Crystal  System  Theory  Remark  Energy of the segregated solute minus that of the solute on a substitutional site in bulk Al [eV]
Zn at the fcc Al Σ5 (310)[001] symmetric tilt GB  Al substitutional site, 2.4 Å off the boundary plane, 1 solute/1.01 nm²  r²SCAN  this method missed its lab check  -0.04